First-principles data

At the optB88-vdW level, a film with its surfaces parallel to the (11-20) planes of Y2CF2 (around 7 Å in thickness, indices relative to the ordered structure's axes, outermost Y exchanged for Sc) shows an ionization potential of 4.18 eV.
At the PBEsol level, the (001) surface of Ca6Pt5Au in Immm (7.3 Å film) shows a γ_surf of 0.94 J/m2.
According to LDA, Ir3PtAl4 in P4/mmm (remark: doubtful: it includes the strain energy of another functional's geometry) has a formation energy per atom of -0.95 eV per atom.
According to r2SCAN+D3(BJ), a two-dimensional crystal of TiNbSe in P4/nmm (1 monolayer) has a cleaving energy of 0.72 J/m2.